- SnHgCu2S2Te2 [No. 5]: PET-OMat-S (machine-learned potential) (remark: without LO-TO splitting) top optical phonon 287 cm⁻¹
- Co2Pt2Ni3 [R-3m]: EAM (force field) (remark: without LO-TO splitting) top optical phonon 295 cm⁻¹